Computed values

Task: estimate the r2SCAN+rVV10 result for BLi5O4 in Aea2.
Answer: net moment 0.00 μB/atom